Calculated properties

At the PBEsol level, a (001) slab of FeCoNi (approximately 11 Å thick, indexed in the ordered unit cell, with Al on the outermost Fe sites) shows a WF of 4.3 eV.
According to HSE12s, a neutral Ga-on-In antisite defect (site 2 of 5) in In5GaP2As4 (#156) (supercell size: 36 atoms) has a calculated largest gap near EF of 0.469 eV and a calculated highest occupied to lowest unoccupied eigenvalue gap of 0.469 eV.
According to optB88-vdW, Al2SiTe (#122) (remark: doubtful: it includes the strain energy of another functional's geometry) has an enthalpy of formation of -0.3 eV/atom.
At the r2SCAN+D3(BJ)-ATM+SOC level, a (1 0 0) slab of ordered NaIn0.5Ga0.5Se2 (#82) (10.1 Å slab) (remark: doubtful: it includes the strain energy of another functional's geometry) shows a surface energy γ of 0.5 J m⁻².
At the r2SCAN+SOC level, a (1 1 0) slab of NbWMo2 (#216) (4.5 Å slab) shows a surface energy γ of 2.9 J m⁻².
At the PBEsol+D3 level, the (100) surface of InGaSSe (Pmn21) (11.7 Å film) (remark: doubtful: it includes the strain energy of another functional's geometry) shows a surface energy γ of 0.7 J m⁻².
According to PBEsol, a neutral Se-site vacancy in Pd8Zn2Se (#123) (supercell size: 44 atoms) has a density of electronic states g(E) within roughly 0.4 eV on either side of the Fermi level of 0.770 states/eV per atom.
According to HSE06, a (1 0 0) slab of ordered Sn0.2Ge0.4Si0.4 (#12) (film thickness: 10.1 Å, termination: H) has a calculated min. direct gap of 1.442 eV and a γ (relative to bulk and molecular H2) of 0.291 J m⁻².